Calculated properties

MnAu4Al2 (I4/mmm), Cu substituting for Mn, 1 in 4 by LDA -> DOS within ~0.4 eV of EF 0.423 states/eV per atom, spin polarization around the Fermi energy -4.98 %, total magnetization of the cell 2.873 μ_B, maximum local spin moment 3.255 μ_B
Sc₅Te₄ (I4/m), neutral tellurium-on-scandium antisite (12-fold site), supercell size: 27 atoms by LDA -> DOS within ~0.4 eV of EF 1.002 states/eV per atom
ordered Pt₂Ge₀.₅Si₀.₅ (P4/mmm) by r2SCAN -> DOS within ~0.4 eV of EF 0.254 states/eV per atom
Ta₃FeS₆ (P6₃22) by r2SCAN (remark: doubtful: the cell isn't fully relaxed) -> DOS within ~0.4 eV of EF 0.484 states/eV per atom, spin polarization around the Fermi energy -18.95 %, maximum local spin moment 3.177 μ_B